DFT results

optB88-vdW//rev-vdW-DF2 predicts that bond cleavage in adsorbed SiHBr2 yielding SiBr2* + H* on the Mo/Si termination of tetragonal MoSi2(110) (remark: not checked against measurements) has a ΔE_rxn (species adsorbed separately) of -0.02 eV.
r²SCAN+rVV10//rev-vdW-DF2 gives Hf(NH3)Cl3(a) → HfCl3(a) + NH3(a), HfN(100), Hf/N termination (remark: this method puts whole depositions too far uphill) a ΔE_rxn (species adsorbed separately) of 0.09 eV.
HSE06-D3(BJ)//r²SCAN+rVV10 predicts that the etch step (*Sb)2(*SbH)GaCl → the surface without it + GaCl(g) (GaCl leaving; once the site has reacted with 1 HCl) on clean GaSb(110) slab (1.58 nm² cell) (remark: not checked against measurements; it's only for a move to another site) has a reaction energy with the products still adsorbed of 1.19 eV.
optB88-vdW//rev-vdW-DF2 predicts that the reaction HfF4* + Si* → HfF3* + SiF* on Si-terminated HfSi(210) (axes b < c < a) (remark: this method puts whole depositions too far uphill) has a ΔE_rxn (species adsorbed separately) of 1.01 eV.